DFT results

Formula, System, Functional, Remark, Result
hexagonal GaN (P63mc) with Zr substituting for 6.25% of the Ga atoms (2.7×10²¹ cm⁻³), "periodic array of neutral dopants, at the undoped r2SCAN lattice, no spin-orbit coupling", HSE06 on r2SCAN geometries, "not checked against measurements; unreliable, as the coarse k-mesh may polarize the carriers falsely; dopant states pin the Fermi level, so the carrier count is an estimate", magnetic moment per dopant 0.51 μB; magnetic moment on Zr 0.19 μB; magnetic moment on Zr's neighbors -0.01 μB
P-4m2 phase of InAlP2 with tin substituted for 6.25% of its indium atoms (6.8×10²⁰ dopants per cm³), "ordered alloy, periodic array of neutral dopants, at the undoped r2SCAN lattice, no spin-orbit coupling", TASK on r2SCAN geometries, not checked against measurements; its carriers are neither clearly free nor bound, magnetic moment per dopant 0.83 μB; magnetic moment on Sn 0.13 μB; magnetic moment on Sn's neighbors 0.24 μB
cubic SrTiO3 (Pm-3m) with Ta on 12.5% of the Ti sites (2.1×10²¹ cm⁻³), "periodic array of neutral dopants, at the undoped r2SCAN lattice, site symmetry m-3m", r²SCAN, not checked against measurements; forms that distort the whole host were lower; the moment in the relaxation may come from a coarse k-mesh, magnetic moment per dopant 0.88 μB
hexagonal AlN (P63mc) with Si substituting for 2.78% of the Al atoms (1.3×10²¹ cm⁻³), "periodic array of neutral dopants, at the undoped r2SCAN lattice, site symmetry m, no spin-orbit coupling", TASK on r2SCAN geometries, "not checked against measurements; another form is close in energy, and other methods may prefer it", magnetic moment per dopant 1 μB; magnetic moment on Si 0.12 μB; magnetic moment on Si's neighbors 0.12 μB
SiGe (F-43m) with Cd on 3.12% of the Ge sites (7.3×10²⁰ cm⁻³), "ordered alloy, periodic array of neutral dopants, at the undoped r2SCAN lattice, no spin-orbit coupling", LAK on r2SCAN geometries, not checked against measurements; its carriers are neither clearly free nor bound, magnetic moment per dopant 1.17 μB; magnetic moment on Cd 0.11 μB; magnetic moment on Cd's neighbors 0.22 μB
SiGe (F-43m) with Mn on 1.56% of the Ge sites (3.7×10²⁰ cm⁻³), "ordered alloy, periodic array of neutral dopants, at the undoped r2SCAN lattice, no spin-orbit coupling", r²SCAN, not checked against measurements; its carriers are neither clearly free nor bound, magnetic moment per dopant 3.01 μB; magnetic moment on Mn 3.52 μB; magnetic moment on Mn's neighbors -0.30 μB
F-43m 3C-SiC with 1.56% V occupancy of the Si site (7.6×10²⁰ cm⁻³), "periodic array of neutral dopants, at the undoped r2SCAN lattice, site symmetry -42m, no spin-orbit coupling", r²SCAN, "not checked against measurements; another form is close in energy, and other methods may prefer it", magnetic moment per dopant 1 μB; magnetic moment on V 0.96 μB; magnetic moment on V's neighbors -0.08 μB
2H-phase WS2 (P63/mmc) with 1% F-for-S substitution (dopant concentration 3.7×10²⁰ cm⁻³), "bulk layered crystal, periodic array of neutral dopants, at the undoped r2SCAN+rVV10 lattice, site symmetry m, no spin-orbit coupling", LAK on r2SCAN+rVV10 geometries, "not checked against measurements; another form is close in energy, and other methods may prefer it", magnetic moment per dopant 1 μB; magnetic moment on F 0.05 μB; magnetic moment on F's neighbors 0.76 μB